Calculated properties

At the MS-PBEl level, CsK₂At₃ (P3̄m1) shows a hole effective mass (harmonic mean over directions) of 1.240 m0. According to r²SCAN+rVV10, SrCaMg4O6 (C2/m) has a hole effective mass (harmonic mean over directions) of 0.925 m0. According to r2SCAN, RhAsP (P2₁) (remark: doubtful) has a hole effective mass (harmonic mean over directions) of 0.486 m0. According to MS0, Y₂Sc₂Cu₄O₄Te₃Se (I4mm) has a hole effective mass (harmonic mean over directions) of 0.482 m0. According to r²SCAN+D3(BJ), Mo5S3Se7 (Cm) has a hole effective mass (harmonic mean over directions) of 0.857 m0. According to PBEsol, SrSiVBiO₈ (P3) (remark: doubtful) has a hole effective mass (harmonic mean over directions) of 2.212 m0. At the PBEsol level, Ca4ZnO5 (I4) (remark: doubtful) shows a hole effective mass (harmonic mean over directions) of 2.373 m0. At the HISS level, a sheet of MoO2Cl2 (Cc) (2 layers) (remark: doubtful) shows a hole effective mass (harmonic mean over directions) of 4.585 m0. At the mBEEF level, BaSn2Te3 (P-3m1) shows a hole effective mass (harmonic mean over directions) of 0.165 m0. At the HLE17 level, a sheet of C₃NH₅Br (P1̄) (1 layer) shows a hole effective mass (harmonic mean over directions) of 4.305 m0. At the TM level, BaPbZr₂O₆ (barium lead zirconium oxide) (R3) shows a hole effective mass (harmonic mean over directions) of 1.386 m0. At the vdW-DF-C09 level, a sheet of Hf₂ZrS₂Se₄ (C2/m) (2 layers) shows a hole effective mass (harmonic mean over directions) of 0.190 m0. At the WC level, CO2 (C2) (remark: doubtful) shows a hole effective mass (harmonic mean over directions) of 3.506 m0. According to PBEsol, RaSr₂F₆ (radium strontium fluoride) (I4/mmm) (remark: doubtful) has a hole effective mass (harmonic mean over directions) of 3.291 m0. At the rVV10 level, Hf3S3Se2Te (R3) shows a hole effective mass (harmonic mean over directions) of 0.266 m0, a VRH shear modulus G of 22.00 GPa, an E_Hill of 54.46 GPa, an elastic tensor component C11 of 114.5 GPa and an elastic tensor component C12 of 23.96 GPa. At the TASK level, a sheet of AuGaBrI₃ (P1) (1 layer) shows a hole effective mass (harmonic mean over directions) of 1.215 m0.